First-principles data

Within PBEsol, YTaO₄ [P2₁] is found to have a shortest distance from Ta to another atom of 1.969 Å.